Calculated properties

compound & case & functional & remark & ¹¹⁵In C_Q [MHz] \\
\hline
InGaZnO4 quenched into the amorphous state at 3 K ps⁻¹ & In atom (bonded to 5 O; 3.74 Å from the defect) at an O vacancy holding one H (charge +1; as H on metal; the missing O was bonded to 3 Ga; nearest metals Ga at 1.6 Å, Ga at 2.1 Å, Ga at 2.7 Å, Ga at 2.8 Å and In at 3.3 Å) & HSE06 on r2SCAN geometries & such values missed their lab check, which had only other elements; a learned potential made the glass; includes a lasting rearrangement of the glass & -256 \\